DFT results

Task: estimate the r2SCAN result for P replacing Ge in double perovskite GeLa2MgO6 (substituted fraction x = 1/4).
Answer: calculated largest energy gap near the Fermi level 4.633 eV and calculated E_gap (HOMO-LUMO) 0.000 eV

Q: What does HSE06 give for Zn replacing Al in AlO6Pb2Ta in R-3, rhombohedral (substituted fraction x = 1/4)?
A: The calculated largest energy gap near the Fermi level is 3.743 eV and the calculated E_gap (HOMO-LUMO) is 0.000 eV.

Q: What does LDA give for a neutral H vacancy in Na3TeH in Pm-3m (40-atom cell)?
A: The calculated largest energy gap near the Fermi level is 1.630 eV and the calculated E_gap (HOMO-LUMO) is 0.000 eV.

Task: estimate the PBEsol result for C replacing O in γ-dinickel orthosilicate (3.12% C doping) (remark: doubtful: the moment doesn't fit the electron count, so bands are partly filled on this k-mesh).
Answer: calculated largest energy gap near the Fermi level 0.689 eV and calculated E_gap (HOMO-LUMO) 0.000 eV